Simulation summary

We ran r2SCAN+rVV10//rev-vdW-DF2 on SiH3Cl* → SiH2Cl* + H* over RuSi(110) in the CsCl structure type, Ru/Si-terminated, carrying 2.1 TMM/nm² (0.97 nm² cell, tmm: trimethylenemethane) (remark: not checked against measurements; it may split as it lands) and found that its ΔE_r (each adsorbed species calculated separately) is -0.19 eV.
We ran HSE06+D3(BJ)//r2SCAN+rVV10 on a single Pb adatom on monolayer WS2 (remark: the same calculation in r2SCAN+rVV10 missed its lab check on metal adatoms) and found that its energy of adsorption from the free atom (negative for stable adsorption) is -1.165 eV.
We ran ωB97M-V/SMD//B3LYP-D4 on GeH3–SiH3 + H2O (aqueous Ge–Si cleavage assisted by NH3, SiGe cluster model) (direct reaction in 1 M etchant without forming an adduct, 3 extra explicit solvent waters) (remark: this method missed its lab check; rough, as its top isn't a saddle; ωB97M-V's barriers for Ge and SiGe are far above those from measured etch rates) and found that its in vacuo electronic energy contribution to the free energy of activation at 25 °C is 148.3 kJ mol⁻¹, its continuum solvation term of the activation Gibbs energy ΔG‡ at 25 °C is -52.6 kJ mol⁻¹, its ZPE contribution to ΔG‡ at 25 °C is 5.4 kJ mol⁻¹, its thermal enthalpy term in the activation free energy at 25 °C is 0.3 kJ mol⁻¹ and its activation entropy term −TΔS‡ at 25 °C is 48.8 kJ mol⁻¹.
When the reaction H* → H(g) (desorption of a radical) at a surface As atom on β2(2×4) reconstruction of otherwise bare InAs(001) (a neighbouring As bears nothing, the dimer is a top one, 2.96 nm² cell) is calculated with HSE06-D3(BJ)//r2SCAN+rVV10 (remark: not checked against measurements), the E_des is 1.90 eV.
We ran DD-r2SCAN on a Sn dopant on a Hf site paired with a Sr dopant on a Hf site in monoclinic HfO2 (minimum-energy configuration at every charge state) (remark: not checked against measurements) and found that its min eig(P_ij), elastic dipole tensor, q = -2, E_F − E_VBM = 0 (positive for expansion) is 14.2 eV, its middle of the three eigenvalues of the elastic dipole P, charge state q = -2, Fermi level pinned at the VBM, P > 0 for expansion is 17.2 eV and its P_1 in the -2 charge state for E_F = E_v (elastic dipole principal values ordered P_1 ≥ P_2 ≥ P_3, positive for dilatation of the crystal) is 32.8 eV.
When Ca on Al's site in α-Al2O3 (R-3c) (charge 0, spin 1/2, about C1 symmetry, nucleus: O with 3 Al at 1.86 to 1.96 Å, 1 O at 2.12 Å and 1 Ca at 2.15 Å, with the most spin) is calculated with DD-PBE0 on HSE06 geometries, the Fermi contact hyperfine coupling a_iso of ¹⁷O is -75.2 MHz, the A_dip(¹⁷O) (A∥ = A_iso + 2A_dip) is -79.0 MHz, the ¹⁷O NQCC is -7.53 MHz and the Voronoi atomic spin population ρ is 0.472 electrons.
We ran collision theory for hard spheres 5 Å across on the gas-phase ligand exchange BHBr2 + AlH3 → BH2Br + AlH2Br (remark: not checked against measurements; no saddle was found, and the real rate may be far lower; the pair may be trapped as a complex) and found that its log10 of an upper limit on the rate constant (cm³ molecule⁻¹ s⁻¹) at 100 °C in the high-pressure limit is -9.4, its log10 of an upper limit on the rate constant (cm³ molecule⁻¹ s⁻¹) at 200 °C in the high-pressure limit is -9.3, its log10 of an upper limit on the rate constant (cm³ molecule⁻¹ s⁻¹) at 300 °C in the high-pressure limit is -9.3 and its log10 of an upper limit on the rate constant (cm³ molecule⁻¹ s⁻¹) at 400 °C in the high-pressure limit is -9.2.
We ran RPBE on rescaled r2SCAN geometries on a substrate-free layer, 1.18 nm thick, parallel to the (111) plane of Mo (Im-3m, No. 229) (slab of 13 atomic layers, ordered N adlayer (5.8 atoms/nm²) on the top surface, 300 K, transport along [10-1]) (remark: not checked against measurements) and found that its ballistic-limit G/W (chemical potential shift Δμ = -0.2 eV) is 8.06 G₀/nm, its ballistic-limit G/W (chemical potential shift Δμ = -0.1 eV) is 8.20 G₀/nm, its ballistic-limit G/W (chemical potential shift Δμ = +0.1 eV) is 5.29 G₀/nm and its ballistic-limit G/W (chemical potential shift Δμ = +0.2 eV) is 5.29 G₀/nm.
When an O atom (bonded to 2 In, 1 Ga and 1 Zn; 3.98 Å from the defect) at an O vacancy holding one H (charge -1; as H on metal; the missing O was bonded to 1 In, 1 Ga and 2 Zn; nearest metals Ga at 1.7 Å, Zn at 1.9 Å, In at 2.1 Å, Zn at 2.2 Å and Zn at 3.4 Å) in a-InGaZnO4 model prepared by cooling at 270 K/ps is calculated with LAK on r2SCAN geometries (remark: such values missed their lab check; a learned potential made the glass; metals trap two of the electrons, and in HSE06 such forms are almost never as stable as charge +1; the sign means little, as η is near 1), the oxygen-17 quadrupolar coupling C_Q is 2.69 MHz.
We ran PBEsol on r2SCAN geometries on Rh migration by the vacancy mechanism in ZrN (Fm-3m) (on N's site, paired with a vacancy of N, rich limits set by the pure elements or spontaneous vacancies, ignoring other compounds) (remark: the same calculation in r2SCAN missed its lab check; diffusion in real samples may be far faster) and found that its Q with thermal equilibrium vacancies (Zr-rich limit) is 3.28 eV and its Q with thermal equilibrium vacancies (N-rich limit) is 6.25 eV.
We ran HSE06 on O_i close to the Si(111)–SiO2 boundary (depth 5.6 Å in amorphous SiO2 measured from interface 2, 2 Si bonds in the 0 charge state, 2 Si bonds in the -2 charge state, E_F at VBM(Si), chemical potential from isolated O2) (remark: one site in one model; the defect moves or rebonds away from this site; its depth differs with its charge; not checked against measurements) and found that its formation energy, charge state -2 is 1.60 eV.
We ran rev-vdW-DF2 on acetylacetonate release SiIOC(CH3)(CHC(CH3)(O))* → acac* + SiI* on mixed Co/Si-terminated CoSi2(110) (acac: acetylacetonate) (remark: this method missed its lab check; the saddle has no imaginary mode on a rigid slab; the surface itself rearranges; the barrier may be too low, as DFT didn't follow the whole path) and found that its E_TS − E_IS, with the adsorbed reactant as initial state is 0.37 eV.
We ran LAK on r2SCAN geometries on an In atom (bonded to 6 O at 2.05 to 2.57 Å) in amorphous oxide with a metal composition of In:Ga:Zn = 4:1:1 (defect-free, melt-quenched sample 5) (remark: such values missed their lab check, which had only other elements; a learned potential made the glass; the sign means little, as η is near 1) and found that its C_Q(¹¹⁵In) is -220 MHz.
We ran PBEsol on the band of the Hf-O stretch of O bonded to Hf and three La (mixed with the La-O stretch of O bonded to Hf and three La; one mode per cell) at the reacting site before the step O-HfCl3* + H2O → O-HfCl2(OH)* + HCl (earlier: HfCl4 binds at O-H and loses Cl as HCl) on hydroxylated hexagonal La2O3(0001) with 10.0 × 10¹⁴ OH per cm² (1.2 nm² supercell) (remark: such values missed their lab check in r2SCAN+rVV10; one of several forms of this termination) and found that its ν̃_harm is 637 cm⁻¹.
When gaseous Ru(CO)4(PH3) (name: tetracarbonyl(phosphine)ruthenium) is calculated with binary-encounter-Bethe (BEB) theory on G0W0 levels//ωB97X-D3(BJ) (remark: not checked against measurements), the total EI cross section (8 eV) is 0.0314 Å², the total EI cross section (10 eV) is 0.751 Å², the total EI cross section (12 eV) is 1.77 Å², the total EI cross section (15 eV) is 3.43 Å², the total EI cross section (20 eV) is 7.89 Å² and the total EI cross section (30 eV) is 15.0 Å².
When wurtzite ZnO(0001) sandwiched between short-circuited N-terminated MoN(0001) electrodes (single-domain film of 8 cation layers, abrupt interfaces, NiAs-type MoN coherently strained to the film) is calculated with r2SCAN+rVV10 (remark: this method missed its lab check; an electrode reconstructed; carriers spilled into the film in r2SCAN+rVV10, so barriers and fields reflect a pinned band edge, not the interface; includes any change in the interface's bonding), the change in electron barrier height on polarisation reversal (pointing away from the electrode minus towards it) is 0.50 eV and the effective screening length of the electrodes is 0.027 Å.
We ran a mean-field microkinetic model on r2SCAN+rVV10//rev-vdW-DF2 (worse than guessing on published processes) on thermal ALD of ScSi on Sc/Si-terminated ScSi(010) (axes c < a < b) from ScI3, then SiHCl3, then H2 (doses: 10 Pa for 2 s then 100 Pa for 10 s then 100 Pa for 10 s, with 5 s purges) (remark: this model missed its lab check; the model has no silicide that is richer in Si; some by-products' volatility is assumed; no growth of ScSi; that may be false, as this functional puts deposition too far uphill) and found that its net number of Sc atoms deposited per unit area per cycle at 300 °C is 0.0076 atoms/nm² and its net number of Sc atoms deposited per unit area per cycle at 400 °C is 0.079 atoms/nm².
When sphalerite-structure GaN:(Be,Sn) with 8.33 at.% Be and 8.33 at.% Sn relative to all cations (unstressed, disorder represented by a single Ga40Be4Sn4N48 quasirandom cell) is calculated with r2SCAN (remark: not checked against measurements), the energy relative to the wurtzite-type (B4) structure is -3.8 meV per formula unit.
We ran rev-vdW-DF2 on the reaction NH3* → NH2* + H* on Rh(111) precovered with 9.9 CO per nm² (1.01 nm² cell) and found that its N–H distance in the transition state, breaking bond is 1.74 Å, its magnitude of the imaginary frequency at the transition state in the rigid-slab approximation is 880 cm⁻¹, its Bader charge on the adsorbate in the transition state (net) is -0.04 e and its zero-point energy correction to the forward activation energy is -0.29 eV.
When one impact of a neutral 25 eV Ar atom on pristine Cu(100) (incident perpendicular to a 0 K slab, targeted 0.1 Å from the uppermost Cu atom, undeflected path passing 0.10 Å from a top Cu atom and 1.69 Å from one 1.8 Å below the top, at the instant of peak force on the projectile) is calculated with RPBE on r2SCAN geometries (remark: not checked against measurements; one trajectory, not a mean), the potential energy U, with U = 0 for the slab at rest and the projectile infinitely far away is 16.94 eV.
We ran DD-PBE0 on interstitial N2 in an amorphous In–Ga–Zn oxide with atomic ratio In:Ga:Zn = 2:1:2 (remark: a learned potential made the glass; not checked against measurements; a lower hop is often missed; one hop doesn't show how mobile it is) and found that its scatter (one standard deviation) among sites beside voids of the barrier for the easiest single jump of N2 to another position in charge state 0 is 0.68 eV.
When an O atom (bonded to 4 In; 2.80 Å from the defect) at an O vacancy holding two H (charge +2; as one H on metal and a hydroxyl; the missing O was bonded to 2 In and 2 Zn; nearest metals In at 2.1 Å, In at 2.2 Å, Zn at 2.6 Å, Zn at 3.1 Å and Zn at 3.2 Å) in amorphous In-Ga-Zn oxide (In:Ga:Zn = 2:1:3) is calculated with HSE06 on r2SCAN geometries (remark: such values missed their lab check; a learned potential made the glass), the oxygen-17 quadrupolar coupling C_Q is 2.48 MHz.
We ran HSE06 on N on O's site in ZrSiO4 (I41/amd) (charge +2, spin 1/2, about C1 symmetry, nucleus: Zr with 8 O at 2.04 to 2.53 Å, 3.43 Å from the atom with the most spin) (remark: a lower, rearranged state exists; the isotropic part is numerically unsure by about 3 MHz; the isotropic part lacks core polarization) and found that its a_iso(⁹¹Zr) is -3.57 MHz.
We ran r2SCAN on a Ge dangling bond (backed by two Si and one Ge) with N in place of the Ge near the interface of SiO2 on relaxed Si0.25Ge0.75(001) (1.4 Å from interface 1 on the Si0.25Ge0.75 side) (remark: one site in one model; one charge is only metastable; the same calculation in HSE06 missed its lab check) and found that its +1/0 CTL relative to the Si0.25Ge0.75 VBM is -1.63 eV, its 0/-1 CTL relative to the Si0.25Ge0.75 VBM is 0.71 eV, its 0/-2 CTL relative to the Si0.25Ge0.75 VBM is 0.71 eV and its -1/-2 CTL relative to the Si0.25Ge0.75 VBM is 0.71 eV.
We ran RPBE on r2SCAN geometries on Be diffusing by the vacancy mechanism in AlTi2C (P63/mmc, No. 194) (substitutional on the Al site, paired with V_Al) (remark: not checked against measurements) and found that its solute–vacancy binding enthalpy at 0 K (positive when the pair is bound) is 0.05 eV.
When a Si-on-Hf antisite paired with a Si-on-Hf antisite in hafnon (HfSiO4) (charge +3, C1 symmetry, local vibrational mode: the 4th highest of 4 found about its light atoms, in a phonon gap) is calculated with r2SCAN (remark: further local modes may be missing; may lie within the host's longitudinal optical band), the fraction of the mode's kinetic energy on one O atom 1.68 Å from the defect Si atom is 0.02 and the angle between the c axis and the displacement of one of the two Si atoms in the defect is 43 deg.
When the band of the antisymmetric Mo-Cl stretch of Cl bonded to Mo (one mode per cell) at the reacting site before the step O-MoCl4* + N2H4 → O-MoCl3(NHNH2)* + HCl (earlier: MoCl5 binds at O-H and loses Cl as HCl) on OH-terminated α-cristobalite SiO2(101) with 4.9 single Si-OH groups per nm² (1.6 nm² supercell) is calculated with rev-vdW-DF2, the mean internuclear distance r of the bonds taking part in the stretch is 2.254 Å.
We ran r2SCAN+rVV10 on the etch step (*Ge)GeF3 + HCl(g) → *GeH + GeClF3(g) (HCl breaking the last Ge-Ge back bond; once the site has reacted with 2 HF) on Ge(111), with one H on each top Ge atom (1.25 nm² cell) (remark: its k-points omit Γ, so the gap may be too wide) and found that its E_HOMO − E_vac of the slab before reaction is -5.44 eV and its lowest unoccupied orbital energy of the initial slab on the absolute vacuum scale is -3.98 eV.
We ran r2SCAN on ZnO (space group P63mc) with 1.39% Nb occupancy of the Zn sites (5.9×10²⁰ Nb atoms per cm³) (neutral dopants in periodic images, cell of undoped host at r2SCAN, C_s, no SOC) (remark: not checked against measurements; another form is close in energy, and other methods may prefer it) and found that its Fermi energy measured from the bottom of the conduction band is 1.201 eV.
We ran HSE06 on a Be dopant on an Al site paired with a vacancy on the N sublattice in wurtzite AlN (P63mc, No. 186) (charge -1, spin 1/2, about Cs symmetry, nucleus: N with 4 Al at 1.87 to 1.92 Å, 3.66 Å from the atom with the most spin, mean of 2 alike) and found that its principal component of A(¹⁴N) with the smallest absolute value is 2.90 MHz, its ¹⁴N HFC principal value A_ii (second largest in magnitude) is 2.93 MHz, its principal ¹⁴N hyperfine coupling constant of largest magnitude is 4.53 MHz and its core contribution to A_iso(¹⁴N) is -0.28 MHz.
We ran r2SCAN+rVV10//rev-vdW-DF2 on the reaction Al(N(CH3)2)2(EtCp)* → Al(N(CH3)2)2* + (EtCp)* on Al-terminated NiAl(100) (remark: the same calculation in rev-vdW-DF2 missed its lab check; an adsorbate's ring lies on the surface, and has nearly left its metal; the barrier may be far too high, as the path may not begin at the reactant's lowest pose; an earlier saddle may be higher; no saddle was found on the path) and found that its activation energy along the proposed path, from the adsorbed reactant is 0.44 eV.
When cyclo[CH(CH2CH3)CH2CH2CH2CH2]* on Ir(100) is calculated with r2SCAN+rVV10//rev-vdW-DF2 (remark: the same calculation in rev-vdW-DF2 missed its lab check), the adsorption energy E_ads (negative = bound) is -1.14 eV and the formation energy relative to CH4(g) and H2(g) is 4.13 eV.